Simulation summary

| compound | space group | theory | theoretical band-gap energy [eV] |
|---|---|---|---|
| rubidium hexachloroplumbate | Fm-3m, no. 225 | DD-RSH-CAM with spin-orbit coupling | 4.0 |
| Na2CdS2 | Ibam | GW (G0W0@r²SCAN) | 3.4 |